Simulation summary

- α-GeTe (R3m), Na on Ge's site: DFT-HSE06 shortest Na–Te bond length, q = -1 3.05 angstrom, Na displacement from the ideal lattice site, charge state -1 0.17 angstrom
- rhombohedral Sb2Te3 (R-3m), interstitial Na: r2SCAN+rVV10 shortest Na–Te bond length, q = +1 3.00 angstrom